DFT results

compound	system	functional	remark	IP [eV]
WSeTe	ultrathin sheet	HSE06@PBE	doubtful	5.46
Sn2PtS4Se2	ultrathin sheet, -0.8% biaxial strain in its plane	PBEsol	-	6.09
GeSSe	ultrathin sheet	BLYP	doubtful	5.28
MoSeTe	ultrathin sheet	PBE	doubtful	4.74
GeBiSbTe4	ultrathin sheet	optB88-vdW	doubtful	5.48
ordered Sn0.5Ge0.5Bi2Se4	ultrathin sheet	r2SCAN	doubtful	5.84
Bi2SeTe2	sheet	r2SCAN	-	5.66
WTe2	ultrathin sheet	RPBE	-	4.60
SnS	ultrathin sheet, +3.2% uniaxial strain along a shortest lattice vector, other dimensions held	PBEsol	doubtful: the k-points may have missed a band edge, or a crossing of bands	4.65
NbSeSCl2	ultrathin sheet, on the lattice of NbSeSBr2	PBE	-	5.22
ordered W0.5Mo0.5Se2	ultrathin sheet	SCAN	-	5.42
HfZrSe4	sheet	r2SCAN	-	5.98